DFT results

Within r2SCAN ΔSCF on r2SCAN+rVV10 geometries, a surface Mo atom (bonded to 10 Mo, and to N of the adsorbate; 0.1 Å above the adsorbate-free surface's top heavy atom) beside the adsorbed product of the step NMe2* → MeN=CH2* + H* (earlier: NMe2 is adsorbed alone) on bare Mo(110) surface (areal coverage of 0.89 per square nanometer) (remark: its lab check passed, but had no case like this; the product may have lower forms) is found to have a core-level Mo 3d5/2 binding energy (from the Fermi level, calibrated to one measured line) of 227.82 eV, a core-level Mo 3d5/2 binding-energy shift (relative to the substrate's own line) of -0.07 eV, an initial-state part of the Mo 3d5/2 shift (relative to the substrate's own line) of 0.05 eV and a final-state (screening) part of the Mo 3d5/2 shift (relative to the substrate's own line) of -0.12 eV.